First-principles data

crystal & symmetry & case & functional & ionization energy [eV] \\
\hline
(001) Ba$_{3}$Si$_{2}$As$_{4}$ surface & C2/c, monoclinic & film thickness 9.7 Å & HSE06 & 4.08 \\
(11$\bar{2}$0) AgInSeTe surface & R3m, rhombohedral & film thickness 8.9 Å & LDA & 5.25 \\